First-principles data

With LAK on r²SCAN geometries, we obtain for an O atom (bonded to 3 In; to 3 In and 1 Ga without the defect; 2.59 Å from the defect) at interstitial H (charge -1; as a hydroxyl; nearest metals Ga at 2.3 Å, In at 2.5 Å, In at 2.5 Å, In at 2.8 Å and Ga at 3.1 Å) in a-InGaO (In:Ga = 1:2) (remark: such values missed their lab check; a learned potential made the glass; metals trap two of the electrons, and in HSE06 such forms are almost never as stable as charge +1; includes a lasting rearrangement of the glass) a ¹⁷O quadrupolar coupling constant C_Q of 4.43 MHz. With HSE, we obtain for V_Si near the HfO2/Si(001) interface (0.3 Å into the Si from interface 2, the lower (001) face of Si against HfO2, at a site bonded to 2 O + 2 Si) (remark: one site in one model) a net magnetic moment (spin only) in charge state -1 of 1 Bohr magnetons, a shortest O–O internuclear distance across the vacancy with defect charge q = -1 of 2.73 Å and a maximum on-site spin moment from Hirshfeld partitioning, on Si, charge state -1 of 0.23 Bohr magnetons. Calculations on the reaction Hf* + N2H4(g) → Hf(N2H4)* at a top Hf atom (originally bonded to 6 F; already out on the surface, 6.3 Å from its lattice site) on F-terminated m-HfO2(-111) (18.3 F nm⁻²) (restructured surface, 1.31 nm² supercell) with r²SCAN+rVV10 (remark: not checked against measurements; the surface has many rebuilt forms, and lower ones may exist; the surface is metastable, as it has a lower form) yield an energy change on ligand uptake of -1.67 eV. With B3LYP-D4/C-PCM, we obtain for the first intermediate in the aqueous cleavage of the Si-Si bond of Si(OH)3-Si(SiH3)2GeH3 (a cluster model of SiGe) by water (3 further explicit waters, in pure water, associative path; at this point: adduct) a distance between the central Si and the leaving Si of 2.355 Å. With LAK on r²SCAN geometries, we obtain for an In atom (bonded to 5 O; 3.49 Å from the defect) at an O vacancy (charge +2; the missing O was bonded to 3 In; nearest metals In at 2.0 Å, In at 2.5 Å, In at 3.4 Å, In at 3.5 Å and In at 3.7 Å) in a-InZnO (In:Zn = 2:1) (remark: such values missed their lab check, which had only other elements; a learned potential made the glass) a ¹¹⁵In NMR quadrupolar coupling parameter C_Q of -123 MHz. With HISS, we obtain for the oxygen vacancy near the interface of a HfO2/SiO2 bilayer on (001)-oriented Si0.75Ge0.25 strained to the lattice parameter of Si (a-SiO2, 1.3 Å from interface 1 = upper Si0.75Ge0.25(001) surface in contact with SiO2, 2×Si coordination) (remark: one site in one model; not converged with the cell's size; the same calculation in HSE06 missed its lab check) an effective correlation energy U for defect charge q = +1 of -1.20 eV. With HSE, we obtain for a C vacancy with added 3 H near the interface of nitrided SiO2 on the polar faces of 4H-SiC (3.8 Å inside 4H-SiC at interface 1 with nitrided SiO2 (Si face, (0001))) (remark: one site in one model; not checked against measurements) a binding energy (positive if bound) relative to 3 free H atoms (Fermi level at the CBM of 4H-SiC) of 6.43 eV. With rev-vdW-DF2 on r²SCAN+rVV10 geometries, we obtain for the reaction Si-O + HCl → Si-Cl + H-O of one molecule with one Si-O bond in amorphous Si4O5N2 network (at the bond giving the lowest saddle point located) (remark: barely checked against measurements; a learned potential made the glass; probably about 0.2 eV too low, to judge by coupled cluster on molecules) a ΔE‡ relative to the molecule's lowest minimum beside the bond of 0.54 eV. With r²SCAN+rVV10, we obtain for the band of the O-H stretch of OH bonded to Ga (2 modes per cell) at the reacting site before the step O-H* + O-AlCl2* → (O)2AlCl* + HCl (earlier: AlCl3 monomer binds at O-H and loses Cl as HCl) on amorphous InGaZnO4 with 6.9 OH per nm² (1.2 nm² cell) (remark: such values missed their lab check in r2SCAN+rVV10; one small patch, and a learned potential made the glass; other bonds also changed, which the equation doesn't show) a lowest harmonic normal-mode frequency within the band of 3803 cm⁻¹ and a harmonic vibrational frequency of the band's highest mode of 3808 cm⁻¹. With r²SCAN, we obtain for S_Si at the 90° Shockley partial in Si (Fd-3m, cubic) (Burgers vector 1/6⟨112⟩, line along ⟨110⟩, glide plane (111), core structure: glide set, with the single-period reconstruction, one defect per 15.4 Å of line) (remark: not checked against measurements) a (+1/0) transition level above the bulk valence band maximum for the defect at the dislocation core of 0.18 eV, a +2/+1 charge-state transition energy in the bulk crystal, away from the dislocation, referenced to the bulk valence band edge of 0.23 eV and a +1/0 charge-state transition energy in the bulk crystal, away from the dislocation, referenced to the bulk valence band edge of 0.58 eV. With RPBE//rev-vdW-DF2, we obtain for surface-bound COOH on aluminum-terminated Ni2Al3(10-11) (remark: the same calculation in rev-vdW-DF2 missed its lab check) a formation energy (gas-phase references: H2O, CH4, H2) of 1.15 eV. Calculations on the polar Pca2₁ phase of Hf0.5Zr0.5O2 with 18.8 cat.% Cr and compensating vacancies on 4.69% of O sites (fully relaxed, one Hf13Zr13Cr6O61 SQS, uniform shift-across (SA) switching path through Pbcm, O passing through the cation planes) with GGA-PBEsol (remark: the same calculation in r2SCAN+rVV10 missed its lab check; an electronic state is unsure; real films switch at far lower fields) yield an intrinsic coercive field from the maximum slope of the switching path, forward of 16.6 MV/cm and an ideal coercive field from the steepest point of the switching energy profile, backward of 27.0 MV/cm. With DD-PBE0 + transition-state theory with r²SCAN prefactors, we obtain for H at an interstitial site in amorphous In-Ga-Zn oxide (In:Ga:Zn = 1:1:2 at. ratio) (162-atom supercell, sample 4) (remark: a learned potential made the glass; the activation energy is too high, to judge by measurements) a log10 of the effective defect diffusivity in cm²/s at 400 °C, Fermi level at the conduction band minimum, including trapping at charge -1 of -12.4. With HSE, we obtain for Ca incorporated on the Hf sublattice (Ca_{Hf}) in baddeleyite-type HfO2 (charge -1, spin 1/2, about C1 symmetry, nucleus: Hf with 7 O at 2.05 to 2.24 Å, 3.84 Å from the atom with the most spin) (remark: this charge is never the stable one; the isotropic part lacks core polarization) a ¹⁷⁷Hf Fermi contact hyperfine interaction of -2.59 MHz and an axial part (A∥ − A_iso)/2 of the ¹⁷⁷Hf hyperfine tensor of -0.04 MHz. Calculations on antipolar orthorhombic Pbca ZrO2 with a gallium cation fraction of 12.5% and a compensating oxygen-vacancy concentration of 3.12% of O sites (epitaxially strained to the (111) plane of the polar phase at 0% biaxial strain, in its own lowest-energy orientation, single Zr28Ga4O62 SQS) with GGA-PBEsol (remark: not checked against measurements) yield a shortest pseudocubic lattice parameter of 5.014 Å, an intermediate axis length of the pseudocubic unit cell of 5.063 Å and a longest pseudocubic lattice parameter of 5.232 Å. With rev-vdW-DF2, we obtain for N2H4(ads) → NH2NH(ads) + H(ads) on Ir(111) at a Cl precoverage of 7.8 nm⁻² (A = 1.03 nm²) (remark: the barrier may be too high, as the path starts above the reactants' lowest state; the layer rearranges into a higher form than its reference, and a lower one may exist; the search may have missed a lower arrangement of the layer) a transition-state N–H bond length for the bond being broken of 1.62 Å, a rigid-slab imaginary frequency at the first-order saddle point, given as a positive number of 709 cm⁻¹, a net atomic Bader charges summed over the adsorbate in the transition state of 0.11 e and a zero-point energy correction to the forward activation energy of -0.22 eV. With RPBE ΔSCF on r²SCAN+rVV10 geometries, we obtain for a C atom (in C3H9Si; bonded to 3 H and Si, and to Ru of the surface; one of 2 alike) of the adsorbed product of the step SiMe3(NMe2) → SiMe3* + NMe2* on adsorbate-free Ru(0001) (θ = 0.99 nm⁻²) (remark: not checked against measurements; the product may have lower forms) a core-level C 1s binding-energy shift (relative to C bonded to 3 H and Si in gaseous SiMe3(NMe2), after adding the adsorbate-free surface's work function) of -0.99 eV. Calculations on gaseous [GaBr3]2 (name: gallium tribromide dimer) with binary-encounter-Bethe (BEB) theory on G0W0 levels//ωB97X-D3(BJ) (remark: not checked against measurements) yield an energy of the electron-impact ionisation cross-section maximum of 64 eV. Calculations on an O atom (bonded to 2 In and 1 Zn; 3.59 Å from the defect) at an O vacancy holding one H (charge -1; as H on metal; the missing O was bonded to 1 In, 1 Ga and 1 Zn; nearest metals Ga at 1.5 Å, In at 1.8 Å, Zn at 2.1 Å, In at 3.6 Å and In at 3.6 Å) in amorphous In-Ga-Zn oxide (In:Ga:Zn = 2:1:1) with r²SCAN (remark: not checked against measurements; a learned potential made the glass; it may ionize in a larger cell; metals trap two of the electrons, and in HSE06 such forms are almost never as stable as charge +1; without the cell's charged background, about 0.2 eV higher per unit of positive charge; with the core hole its sign may differ) yield an O 1s XPS binding energy shift (initial-state approximation) referenced to the mean of all O sites in the defect-free film of -0.36 eV and an initial-state chemical shift of the O 1s XPS binding energy from the same atom's defect-free value of -0.13 eV. With r²SCAN+rVV10, we obtain for the reaction S-S + CH3OH → S-OCH3 + H-S of one molecule with one S-S bond in amorphous GeS2 network (one 2.06 Å site chosen for a low transition-state energy, attacked S having 1 S and 1 Ge nearest neighbours, leaving S having 1 S and 1 Ge, at an angle of 100° to the bond) (remark: a learned potential made the glass; other bonds change too) a zero-point contribution to the energy of reaction (referenced to the isolated molecule and pristine glass) of -0.01 eV. Calculations on the S–Ga complex (S_{N}–Ga_{Al}) in aluminum nitride AlN (lowest formation energy configuration for each q) with HSE (remark: not checked against measurements) yield a hydrostatic strain-induced shift in formation energy for charge state q = +1 at ΔV/V = -1.5%, with E_F at the valence band maximum of 278 meV, a hydrostatic strain-induced shift in formation energy for charge state q = +1 at ΔV/V = +1.5%, with E_F at the valence band maximum of -271 meV, a ΔE_form (-2% biaxial strain, (001) plane, q = +1, E_F at VBM) of 356 meV, a ΔE_form (+2% biaxial strain, (001) plane, q = +1, E_F at VBM) of -334 meV, a change in defect formation energy at -1% strain under uniaxial stress along [100] for charge state +1, most favorable orientation, Fermi level at the VBM of 54 meV and a change in defect formation energy at +1% strain under uniaxial stress along [100] for charge state +1, most favorable orientation, Fermi level at the VBM of -63 meV. With RPBE//rev-vdW-DF2, we obtain for the reaction Ti(N(CH3)2)4(g) + 6 SiH2Cl2(g) → TiSi2(s) + 4 SiHCl3(g) + 4 CH3NCH2(g) + 6 H2(g) (remark: this method missed its lab check, putting depositions too far uphill) an electronic energy change of the reaction, ΔE of 3.96 eV, a Gibbs free energy of reaction at 200 °C and 1 bar partial pressure of each gas of -0.91 eV, a Gibbs free energy of reaction at 300 °C and 1 bar partial pressure of each gas of -1.76 eV and a Gibbs free energy of reaction at 400 °C and 1 bar partial pressure of each gas of -2.62 eV. With r²SCAN + Landauer transport, we obtain for nickel at a coherent Σ3 (111)[1-10] twin boundary in face-centered cubic copper (substitutional solute on the Cu site, 1.51 atoms nm⁻²) (remark: this method missed its lab check on pure metals' clean boundaries; the solute hardly binds there; the solute's site lies off the boundary plane; may not be converged) a solute-induced increase in specific grain boundary resistance of 0.0388 fΩ m², an area-normalized resistance of 0.0639 fΩ m², a 1 − T̄ (T̄ = mean electron transmission probability) of 6.66 % and an area-normalized Landauer conductance of 1.042 ×10¹⁵ S/m². Calculations on in-plane diffusion of the Cu interstitial within the (10-13) twin boundary in WC-type TaN with GGA-PBEsol (remark: not checked against measurements; a path might leave an antisite behind) yield an excess migration barrier over bulk for the easiest direction of -2.85 eV and a migration barrier in the easiest direction minus the bulk's, plus the segregation energy of -8.17 eV. With r²SCAN, we obtain for Re incorporated on the Nb sublattice (Re_{Nb}) in niobium carbide NbC (Fm-3m, cubic) (chemical potentials bounded by the elemental phases or spontaneous vacancy formation, competing compounds not considered) (remark: not checked against measurements) a defect formation energy of dissolved Re, Nb-rich chemical potentials, bulk Re reference of 1.46 eV and a defect formation energy of dissolved Re, C-rich chemical potentials, bulk Re reference of 1.40 eV. With HSE06 on r²SCAN geometries, we obtain for the O atom (of those within 4 Å) whose 1s level changes most at an O vacancy holding one H (charge -1; with two electrons trapped on metals) in amorphous In-Ga-Zn oxide (In:Ga:Zn = 4:2:3) (remark: such values missed their lab check; a learned potential made the glass; most sites may ionize in a larger cell; some sites include a lasting rearrangement of the glass; most sites are probably less stable than at charge +1) a magnitude of the ¹⁷O quadrupole coupling constant C_Q (e²qQ/h), mean of 3 sites bonded to 1 In, 1 Ga and 1 Zn of 5.00 MHz. Calculations on an N atom (bonded to 6 Ti at 2.06 to 2.16 Å; 3.0 Å from the defect's centre; 1.1 Å into the electrode from the electrode's outer plane that the polarization points towards) at Cl on O's site (1.5 Å into the orthorhombic Hf0.5Zr0.5O2 from the electrode's outer plane that the polarization points towards) in a stack of orthorhombic Hf0.5Zr0.5O2 between TiN(111) electrodes with 5.6 more O per nm² with PBEsol ΔSCF on r²SCAN geometries (remark: atoms' shifts narrowly missed their lab check; one small model of the interface; the oxide has a head-to-head domain wall) yield an E_B(N 1s, with defect) − E_B(N 1s, same atom without defect) of -0.07 eV, an initial-state component of the N 1s CLS vs. the same atom in the defect-free cell of -0.03 eV and a final-state relaxation contribution to the N 1s BE shift vs. the same atom with no defect of -0.04 eV. With DD-r²SCAN, we obtain for Sb incorporated on the La sublattice (Sb_{La}) in hexagonal La2O3 (P-3m1, trigonal) (net magnetization 1 μB (q = -1), 0 μB (q = -2), metastable geometry for q = -2) (remark: one charge is never the lowest (negative U); the host also self-traps holes; such values missed their lab check) an emission linewidth at 0 K for hole capture by the -2 charge state of 0.45 eV. With HSE06 ΔSCF on r²SCAN+rVV10 geometries, we obtain for a C atom (bonded to 3 H and N; C-N 1.48 Å; one of 7 alike) of intact adsorbed Hf(NMe2)4 on amorphous Si3N4 with areal densities of 4.3 × 10¹⁴ NH2/cm² and 4.3 × 10¹⁴ NH/cm² (θ = 0.86 nm⁻²) (remark: not checked against measurements; one small patch, and a learned potential made the glass; the surface is metastable, as it has a lower form; a bond of the surface opens) a C 1s binding-energy shift relative to gas-phase Hf(NMe2)4 (C bonded to 3 H and N), averaged over 8 atoms of this kind of -1.02 eV. With RPBE ΔSCF on r²SCAN+rVV10 geometries, we obtain for a Ni atom (bonded to 3 C, and to 4 Mo of the surface) of intact adsorbed NiCp2 on adsorbate-free Mo(110) (θ = 0.89 nm⁻²) (remark: not checked against measurements; partly dissociated, with a bond stretched by over 18%; at best metastable, as a reacted form is lower; less sure for a transition metal in a compound) a Ni 2p3/2 BE shift from Ni with 4 bonded C neighbors in Ni(CO)4 vapor (WF of the adsorbate-free surface added) of -4.44 eV. With r²SCAN ΔSCF, we obtain for a W atom (bonded to 8 W at 2.51 to 3.32 Å and 2 Hf at 3.04 to 3.53 Å; 2.0 Å from the defect's centre; in the electrode's outer plane that the polarization points towards) at an O vacancy (2.0 Å into the orthorhombic Hf0.5Zr0.5O2 from the electrode's outer plane that the polarization points towards) in a stack of slab of orthorhombic Hf0.5Zr0.5O2 between the (001) faces of two tungsten electrodes (remark: atoms' shifts narrowly missed their lab check; one small model of the interface) an E_B(W 4f, with defect) − E_B(W 4f, same atom without defect) of -0.26 eV. Calculations on the reaction AlH3(N(CH3)3)* → AlH2(N(CH3)3)* + H* on Al-terminated γ-TiAl(110) precovered with 6.6 I per nm² (A = 1.37 nm²) with harmonic transition-state theory on rev-vdW-DF2 (remark: this method missed its lab check on clean surfaces' barriers; the surface itself rearranges; the layer rearranges into a higher form than its reference, and a lower one may exist; may include a further rebuilding of the surface; any barrier to entering the layer is left out; no saddle was found on the path; may be too fast, as any rise to the separated fragments isn't counted) yield a log10(s_r) at 300 °C, with s_r the reactive sticking coefficient without blocking by the layer of 0.0.